Y₈GeSe₃S₃ (space group R3̄m), neutral C in an interstitial position, 30 atoms per supercell by DFT (r2SCAN) => density of states N(E) averaged over approximately EF ± 0.4 eV 0.369 states/eV per atom
Ti₅Si₃ (pentatitanium trisilicide) (space group P6₃/mcm) by mBEEF => density of states N(E) averaged over approximately EF ± 0.4 eV 0.640 states/eV per atom
Pt₈Cu (space group I4/mmm), neutral H in an interstitial position, in the platinum-rich limit, using a cell of 27 atoms by SG4 (remark: doubtful: it includes the strain energy of another functional's geometry) => ΔEf 0.31 eV
V₃Cr₂Al₂ (space group R3̄m), (101̄1) slab, 14.3 Å thick layer by DFT (r2SCAN) (remark: doubtful) => surface energy per unit area 2.56 J/m^2
VHf2Se4S2 (space group C2/m) by DFT (r2SCAN) => magnetization M 0.12 μB/atom
La₂IrRu₂Ni (space group C2/m) by LAK (remark: doubtful: it includes the strain energy of another functional's geometry) => enthalpy of mixing ΔH_mix from the R3̄m end members La₂Ru₃Ni and La₂Ir₃Ni -8.625 meV/atom
Sc₇NiBr₁₂ (space group R3̄), neutral Sc vacancy (next to 5 Br and 1 Ni), 40 atoms per supercell by PBEsol0 (remark: doubtful) => computed max. energy gap near EF 1.115 eV, computed gap between the highest occupied and lowest unoccupied levels 1.115 eV
Fe3Co8NiPd (space group Cm) by DFT (PBEsol) => magnetization M 1.66 μB/atom
VPd₂NiGe₂ (space group P4̄m2) by DFT (r2SCAN) => magnetization M 0.45 μB/atom
W4Ag (space group I4/m), Pd substituting for Ag, 1 in 5 by PET-OMAD-S (machine-learned potential) => substitution energy E_sub -1.16 eV
InGa₆P₄Sb₃ (space group Cm) by PET-OMat-S (machine-learned potential) => average volume per atom 25.2 Å³/atom
Zr₃Rh₂PdAl₃ (space group P6̄2m), (101̄0) slab, 6.2 Å thick layer by r2SCAN+SOC => electron work function 3.70 eV
Hf2S (space group P63/mmc) by hybrid DFT (HSE06) (remark: doubtful: it includes the strain energy of another functional's geometry) => heat of formation -1.17 eV per atom
In₇GaSe₈, neutral Ga antisite on the Se site (site 3 of 4) in a sheet, 32 atoms per supercell by DFT (PBEsol) (remark: doubtful) => total spin moment ms of the cell 0.333 μ_B, maximum atom-resolved spin moment 0.056 μ_B
CuGePSe (space group R3m), (112̄0) slab, 9.6 Å thick layer by r2SCAN+SOC => ionization potential 4.97 eV
Sn₅Ge₅Si₆ (space group P3m1), substitutional Sb on the Ge site (site 5 of 5), site fraction 1/15 by PET-OMat-S (machine-learned potential) => substitution energy E_sub 0.37 eV
Ag₂TeCl₆ (space group R3̄), two-dimensional (2D) nanosheet, 1-layer-thick film by rev-vdW-DF2 => average nearest-neighbor distance 2.619 Å, thickness between the outermost atoms 2.940 Å, lattice parameter a 6.817 Å
AgBi₂SbTe₄ (space group I4/mmm) by HISS (remark: doubtful: the cell and its end members may not have kept one structure) => enthalpy of mixing ΔH_mix from the I4/mmm end members AgSb₃Te₄ and AgBi₃Te₄ 6.069 meV/atom
CrBr₂ (chromium(II) bromide) (space group P4₂/mnm) by hybrid DFT (HSE06) => magnetization M 1.33 μB/atom
VHf₂NbC₄ (space group C2/m), (010) slab, 4.7 Å thick layer by DFT (PBEsol) => density of states N(E) averaged over approximately EF ± 0.2 eV 0.533 states/eV per atom
Y₃Rh₂Au₃ (space group P6̄2m), (101̄0) slab, 6.2 Å thick layer by HISS => computed E_gap 0.00 eV
PdAu₃Al (space group C2/m), neutral Pd vacancy, relative to the pure elements, supercell of 30 atoms by hybrid DFT (HSE06) (remark: doubtful: it includes the strain energy of another functional's geometry) => ΔEf 1.68 eV
LaAuIn₅ (space group P4/mmm), substitutional Pb on the In site (12-fold site), site fraction 1/20 by SevenNet-l3i5 (machine-learned potential) => substitution energy E_sub 0.16 eV
Hg₂Zn₃S₅ (space group Cm) by hybrid DFT (HSE06) => computed max. energy gap near EF 1.768 eV, computed gap between the highest occupied and lowest unoccupied levels 1.768 eV